Computed values

Calculations on platinum replacing zirconium in t-zirconium oxide with HSE06 yield a d$_{min}$(Pt–O), q = -4 of 1.96 Å and a Pt off-site displacement, q = -4 of 1.25 Å.